Simulation summary

With r²SCAN+D3(BJ), we obtain for V_Zn[0] in hexagonal ZnCaSi [P6_3/mmc] (54-atom simulation cell) a near-Fermi-level density of states (DOS, window half-width ≈ 0.4 eV) of 0.160 states/eV per atom.
With HSE06, we obtain for Ce_La (16-fold site) in monoclinic Pt2Ir7La3 [C2/m] (1 in every 9 substituted) a near-Fermi-level density of states (DOS, window half-width ≈ 0.4 eV) of 0.553 states/eV per atom.